First-principles data

With PBEsol+DMFT, we obtain for orthorhombic La1 Mn2 N1 Si1 (#63) (remark: not the ground state) a largest screened d-shell local moment in the paramagnetic phase of 1.552 μB and a largest instantaneous d-shell magnetic moment of 2.489 μB.

With hybrid DFT (HSE06), we obtain for a (100) slab of orthorhombic Co3 Ni1 (#59) (11.9-Å-thick slab) (remark: doubtful: it includes the strain energy of another functional's geometry) an E_surf of 1.44 J/m2.

Calculations on rhombohedral Nb5 Ta2 (#166) with DFT-PBEsol (remark: without LO-TO splitting) yield a highest-frequency Γ mode without LO–TO splitting of 206 cm-1.

Calculations on Br substituting for Se (site 1 of 4) in TaWS2Se2 (Pm) (1 in 8) with DFT (LDA) yield a DOS near E_F (about ±0.4 eV) of 0.365 states/eV per atom.

With hybrid DFT (HSE06), we obtain for a (100) slab of tetragonal B2 N1 P1 (#115) (13.0-Å-thick slab) a conduction band minimum below the vacuum level of 4.42 eV.

With PBEsol+DMFT, we obtain for a (010) slab of orthorhombic Pd3 Te2 (#72) (10.9-Å-thick slab) a largest screened d-shell local moment in the paramagnetic phase of 0.035 μB, a largest instantaneous d-shell magnetic moment of 0.752 μB and a quasiparticle mass renormalisation of 1.044.

Calculations on In2AlN3 (P63mc) with hybrid DFT (HSE06) yield a calculated widest DOS gap near the Fermi level E_F of 1.552 eV and a calculated energy of the lowest unoccupied state relative to the highest occupied state of 1.552 eV.

With TM, we obtain for neutral interstitial H (H(i)) in hexagonal S1 Te2 Zn3 (#186) (simulation box of 36 atoms) (remark: doubtful: the moment doesn't fit the electron count, so bands are partly filled on this k-mesh) a total spin magnetic moment of the cell of 0.879 μB and a highest spin moment of any atom of 0.175 μB.

With DFT-PBEsol, we obtain for the (110) surface of MgHf3N (Cmcm) (6.3 Å film) a vacuum work function of 3.43 eV.

With hybrid DFT (HSE06), we obtain for ScCu5 (F-43m) a calculated E_g of 0.00 eV.

With hybrid DFT (HSE06), we obtain for Sb substituting for Ge (next to 3 Si and 1 Sn) in SnSi5Ge6 (P2) (1 in 12) a calculated widest DOS gap near the Fermi level E_F of 0.886 eV and a calculated energy of the lowest unoccupied state relative to the highest occupied state of 0.000 eV.

With DFT-PBEsol, we obtain for monoclinic Mn1 Mo2 Nb8 Re1 (#12) a DOS near E_F (about ±0.4 eV) of 0.664 states/eV per atom and a formation energy referenced to the Cmmm phases of Nb4ReMo and Nb4MnMo of 2.658 meV per atom.

Calculations on a substitutional Au impurity at the Ag site (Au(Ag)) in tetragonal Ag2 Pd9 Sc1 (#123) (1-in-8 replacement) with DFT (r2SCAN) yield a substitutional energy of -0.16 eV.

With DFT (r2SCAN), we obtain for a neutral In interstitial (In(i)) in monoclinic ordered In0.125Al0.875N (#8) (32-atom cell, μ_i = μ_i(pure element)) a defect formation enthalpy ΔH_f of 11.89 eV.

With DFT (r2SCAN), we obtain for Hf5CN4 (I4/mmm) a lattice parameter a of 3.214 Å and a c-axis length of 22.79 Å.

Calculations on rhombohedral O11 Pb1 Ta2 V2 (#166) with DFT (r2SCAN) yield a directionally averaged hole effective mass (harmonic mean) of 2.067 m_e and a 50th-percentile optical transition energy of 6.429 eV.

Calculations on a substitutional Al impurity at the In site (Al(In)) in trigonal In2 Mg6 Rh1 (#157) (1-in-12 replacement) with hybrid DFT (HSE06) (remark: doubtful) yield a DOS near E_F (about ±0.4 eV) of 0.322 states/eV per atom.

Calculations on a neutral N interstitial (N(i)) in triclinic Cl4 N1 V1 (#2) (simulation box of 36 atoms) with r2SCAN+rVV10 yield a total spin magnetic moment of the cell of 3 μB and a highest spin moment of any atom of 1.647 μB.

With DFT (LDA), we obtain for Au substituting for Zn in CuZnRhO4 (Imma) (1 in 4) (remark: doubtful: it includes the strain energy of another functional's geometry) a substitutional energy of 3.84 eV.

With DFT-PBEsol, we obtain for monoclinic La3 O4 Te4 Y1 (#5) a DOS near E_F (about ±0.4 eV) of 0.223 states/eV per atom and a formation energy referenced to the Cmce phases of LaTeO and YTeO of 5.493 meV per atom.

Calculations on monoclinic Cd1 Hg4 Mg1 S6 (#8) with LAK (remark: doubtful: it includes the strain energy of another functional's geometry) yield a heat of formation of -0.47 eV/atom.

Calculations on a (110) slab of cubic Mn1 Rh1 Te1 (#216) (8.6-Å-thick slab) with PET-OMat-S (machine-learned potential) yield an E_surf of 0.80 J/m2.

With DFT (r2SCAN), we obtain for tetragonal Pd1 Ta8 (#139) an atomic volume of 17.6 Å^3/atom.

Calculations on a neutral S antisite on the Te site (S(Te)) in monoclinic Hf3 S2 Se2 Te2 (#5) (27-atom cell, μ_i = μ_i(pure element)) with HSE06+D3(BJ) (remark: doubtful: it includes the strain energy of another functional's geometry) yield a defect formation enthalpy ΔH_f of -1.17 eV.

With DFT (LDA), we obtain for a substitutional Sn impurity at the C site (Sn(C)) in tetragonal C1 Ge6 Si3 (#119) (1-in-5 replacement) (remark: doubtful: it includes the strain energy of another functional's geometry) a substitutional energy of -3.18 eV.

Calculations on a neutral Si antisite on the Fe site (Si(Fe)) in cubic Fe8 Mn3 Si5 (#221) (32-atom cell, μ_i = μ_i(pure element)) with optB86b-vdW (remark: doubtful: it includes the strain energy of another functional's geometry) yield a defect formation enthalpy ΔH_f of 2.05 eV.

With vdW-DF2, we obtain for monoclinic Ge2 Ni7 Pd1 Si6 (#6) a DOS near E_F (about ±0.4 eV) of 0.300 states/eV per atom.

With DFT (r2SCAN), we obtain for monoclinic Ac1 Bi1 Li2 Rb1 Sb1 (#12) a directionally averaged hole effective mass (harmonic mean) of 0.279 m_e, a polycrystalline shear modulus in the Voigt-Reuss-Hill approximation of 19.47 GPa, a polycrystalline Young's modulus (Hill) of 46.08 GPa, a formation energy referenced to the P-3m1 phases of RbLi2AcBi2 and RbLi2AcSb2 of 0.746 meV per atom, a VRH Poisson's ratio of 0.183 and a polycrystalline longitudinal sound velocity of 3.019 km/s.

Calculations on a neutral missing Nb atom (V(Nb)) in tetragonal Al1 B1 Nb4 (#124) (simulation box of 24 atoms) with hybrid DFT (HSE06) yield a DOS near E_F (about ±0.4 eV) of 0.498 states/eV per atom.

With AM05, we obtain for a substitutional Rh impurity at the Mg site (Rh(Mg)) (3-fold site) in low-pressure magnesium boronitride (1-in-24 replacement) (remark: doubtful: the moment doesn't fit the electron count, so bands are partly filled on this k-mesh) a calculated widest DOS gap near the Fermi level E_F of 0.509 eV and a calculated energy of the lowest unoccupied state relative to the highest occupied state of 0.000 eV.

Calculations on a (110) slab of tetragonal Cu1 K2 O2 (#139) (10.9-Å-thick slab) with DFT (r2SCAN) yield a valence band maximum below the vacuum level of 3.62 eV.

With EV93, we obtain for hexagonal C2 Ga1 Zn1 Zr4 (#187) a calculated E_g of 0.00 eV.